Simulation summary

According to GGA-PBEsol, MgSc4Zr in P4/mmm has a density of states N(E) averaged over approximately EF ± 0.4 eV of 1.443 states/eV per atom.